Formula  Case  Theory  Remark  Dissociation energy D_0 [eV]
gas-phase dissociation PCl5⁺ (in loosely held pieces) → PCl4 + Cl⁺  -  ωB97M-V//ωB97X-D3(BJ)  not checked against measurements  6.27
gas-phase dissociation SbEt2⁺ → SbEt⁺ + C2H5  -  ωB97M-V//ωB97X-D3(BJ)  not checked against measurements  2.65
gas-phase H⁻ elimination from NH2F⁻ (a complex of weakly interacting fragments) to form NHF  -  ωB97M-V//ωB97X-D3(BJ)  not checked against measurements  4.25
the gas-phase dissociation Sb(OEt)⁺ → Sb⁺ + OEt  -  ωB97M-V//ωB97X-D3(BJ)  not checked against measurements; an atom's spin-orbit lowering may be too small; a structure keeps a stray imaginary mode  3.48
dissociation of gas-phase HCO⁺ into CO⁺ and H  -  ωB97M-V//ωB97X-D3(BJ)  not checked against measurements  6.64
gas-phase dissociation ZnMeBr⁻ → ZnMe⁻ + Br  -  ωB97M-V//ωB97X-D3(BJ)  not checked against measurements  3.51
gas-phase dissociation Si(CH2Ph)F3⁺ → SiF3⁺ + CH2Ph  -  ωB97M-V//ωB97X-D3(BJ)  not checked against measurements  4.07
dissociation of Ta(OH)3⁺ into Ta(OH)2 and OH⁺ in the gas phase  -  ωB97M-V//ωB97X-D3(BJ)  not checked against measurements; a ground state's spin is unsure  11.86
gas-phase Cl⁻ elimination from CHF2Cl⁻ (a complex of weakly interacting fragments) to form CHF2  -  ωB97M-V//ωB97X-D3(BJ)  not checked against measurements  0.57
the gas-phase dissociation NiOBr⁺ (rearranged) → NiBr⁺ + O  -  ωB97M-V//ωB97X-D3(BJ)  not checked against measurements; unsure, as CCSD(T) disagrees; a ground state's spin is unsure  2.33
gas-phase dissociation GeCl3(OMe)⁻ → GeCl3⁻ + OCH3  -  ωB97M-V//ωB97X-D3(BJ)  not checked against measurements  1.33
gas-phase dissociation Al(vinyl)2⁻ → Al(vinyl)⁻ + C2H3  -  ωB97M-V//ωB97X-D3(BJ)  not checked against measurements  3.32
the gas-phase dissociation GaCl3(NMe3)⁺ (in loosely held pieces) → GaCl2(NMe3) + Cl⁺  -  ωB97M-V//ωB97X-D3(BJ)  not checked against measurements  8.46
the gas-phase dissociation Sb(NH2)3⁺ → Sb(NH2)2 + NH2⁺  -  ωB97M-V//ωB97X-D3(BJ)  not checked against measurements  5.84
gas-phase dissociation Ge(OH)(hfac)⁺ → Ge(hfac) + OH⁺  hfac: hexafluoroacetylacetonato  ωB97M-V//ωB97X-D3(BJ)  not checked against measurements  7.64
the gas-phase dissociation Co(SiH3)(CO)3⁻ → Co(CO)3⁻ + SiH3  -  ωB97M-V//ωB97X-D3(BJ)  not checked against measurements; the double hybrid and the other functionals disagree  2.78
gas-phase reaction CHFBr⁻ → CHBr + F⁻  -  ωB97M-V//ωB97X-D3(BJ)  not checked against measurements; a ground state's spin is unsure  2.87
the gas-phase dissociation AuCl(NH3)⁺ → AuCl⁺ + NH3  -  ωB97M-V//ωB97X-D3(BJ)  not checked against measurements  3.09
the gas-phase dissociation GeCl2(OH)⁺ → GeCl(OH) + Cl⁺  -  ωB97M-V//ωB97X-D3(BJ)  not checked against measurements  6.51
the gas-phase dissociation Bi(OH)⁺ → Bi + OH⁺  -  ωB97M-V//ωB97X-D3(BJ)  not checked against measurements  7.96
unimolecular dissociation pathway ZnF(OH)⁻ → OH⁻ + ZnF in vacuum  -  ωB97M-V//ωB97X-D3(BJ)  not checked against measurements  2.93
gas-phase dissociation HfCp(NMe2)2⁺ → Hf(NMe2)2⁺ + Cp  -  ωB97M-V//ωB97X-D3(BJ)  not checked against measurements  4.82
gas-phase dissociation Zn(vinyl)2⁻ → Zn(vinyl) + C2H3⁻  -  ωB97M-V//ωB97X-D3(BJ)  not checked against measurements; the ion is at best metastable  2.48
the gas-phase dissociation HfCp2Me⁻ → HfCp2⁻ + CH3  -  ωB97M-V//ωB97X-D3(BJ)  not checked against measurements; more diffuse functions might bind the anion more  3.30
gas-phase dissociation GaMe2(StBu)⁺ → GaMe(StBu) + CH3⁺  -  ωB97M-V//ωB97X-D3(BJ)  not checked against measurements  4.80
the gas-phase dissociation RuH2F⁻ → RuHF + H⁻  -  ωB97M-V//ωB97X-D3(BJ)  not checked against measurements; a ground state's spin is unsure  3.76
the gas-phase dissociation RuOI2⁻ → RuI2 + O⁻  -  ωB97M-V//ωB97X-D3(BJ)  not checked against measurements; unsure, as CCSD(T) disagrees  6.02
gas-phase dissociation Mg(OH)(OtBu)⁻ → Mg(OtBu)⁻ + OH  -  ωB97M-V//ωB97X-D3(BJ)  not checked against measurements  3.65
dissociation of gas-phase WO2Cl⁺ into WOCl⁺ and O  -  ωB97M-V//ωB97X-D3(BJ)  not checked against measurements  5.93
gas-phase dissociation BMe2(AsH3)⁺ → BMe2⁺ + AsH3  -  ωB97M-V//ωB97X-D3(BJ)  not checked against measurements  1.04
gas-phase reaction MoClBr2⁻ → MoBr2 + Cl⁻  -  ωB97M-V//ωB97X-D3(BJ)  not checked against measurements  3.00
dissociation of gas-phase ReI3⁺ into ReI2⁺ and I  -  ωB97M-V//ωB97X-D3(BJ)  not checked against measurements  2.67